Task: estimate the DFT-PBEsol result for a thin film exposing the (001) face of TiSi2 (titanium disilicide) (approx. thickness 8 Å, Nb instead of the outermost Ti).
Answer: mean nearest-neighbour distance 2.534 Å, thickness between the outermost atoms 6.490 Å and nearest-neighbor distance between a substituted site and the rest of the film 2.532 Å

Q: What does PET-OMAD-S (machine-learned potential) give for a (100) slab of HgCd2Mg2TeSe4 (space group #5) (19.4-Å-thick slab) (remark: doubtful: the cells may differ in a second way, such as a distortion that only some of them made, so their differences needn't come from the stated change)?
A: The specific surface energy is 0.63 J m-2.